Simulation summary

crystal	functional	remark	ΔE of reaction with adsorbates at infinite separation [eV]
formation of cyclo[CH$_2$CH$_2$CH$_2$CHCHCH]* and H* from cyclo[CH$_2$CH$_2$CH$_2$CH$_2$CHCH]* on the Mo(321) facet	optB88-vdW//rev-vdW-DF2	not checked against measurements	-0.77